DFT results

Q: What does DFT-r2SCAN give for CuHg2Mg2S8Zn3 [Pm, monoclinic] (in the unit cell of Mg2Hg2Zn3CdS8)?
A: The electronic density of states near the Fermi level (within about 0.4 eV) is 0.317 states/eV per atom.